Simulation summary

Crystal & Space group & Case & Theory & Result & lab value \\
\hline
triclinic V$_8$InZn$_{16}$Bi$_7$O$_{48}$ & P1 & - & DFT (r2SCAN) & ρ 6.13 g cm⁻³; E$_{hull}$ (compound itself excluded from the hull) 15 meV per atom; atomization energy per atom 4.62 eV per atom & - \\
monoclinic GaSrN & P2$_1$/m & no spin & DFT (r2SCAN) & ρ 4.95 g cm⁻³; atomization energy per atom 3.86 eV per atom; D(E$_F$) 0.171 per eV per atom & - \\
Ag16ScGa15Te8S24 & P1 & - & r2SCANh & heat of formation -0.6 eV per atom & - \\
orthorhombic GaPd$_2$La & Pnma & - & DFT-PBEsol & G 34 GPa; Young's modulus E 92 GPa & - \\
monoclinic Zr$_4$HfN (10$\bar{1}$) surface & C2/c & - & DFT (r2SCAN) & work function φ 3.2 eV & - \\
rhombohedral InGeTe$_2$ (10$\bar{1}$7) surface & R$\bar{3}$m & - & DFT (r2SCAN) & E$_{surf}$ 0.2 J m⁻² & - \\
monoclinic PbS$_3$ & P2$_1$/m & - & DFT (r2SCAN) & magnetization M 0.0 μB per atom & - \\
MgIn2S4 & Fd-3m & - & r2SCAN+rVV10 & ρ 4.07 g cm⁻³; E$_{hull}$ (compound itself excluded from the hull) -10 meV per atom; atomization energy per atom 3.83 eV per atom & density 4.132 g/cm³ (spinel, X-ray density) \\
triclinic W$_2$Li$_2$O$_7$ & P$\bar{1}$ & - & the study of doping limits (r2SCAN, against HSE06's band edges) & p-type dopability limit above the valence band edge 2.16 eV & - \\
orthorhombic CuPd$_2$Ba$_3$ (102) surface & Pnma & - & r2SCAN+rVV10 & E$_{surf}$ 0.6 J m⁻² & - \\
hexagonal InRbTe & P6$_3$mc & neutral In monovacancy (VIn), In-rich & r2SCAN+rVV10 & ΔE$_f$ 0.7 eV & - \\
triclinic Nb$_3$K$_2$F$_9$ & P$\bar{1}$ & - & DFT (r2SCAN) & heat of formation -3.0 eV per atom & - \\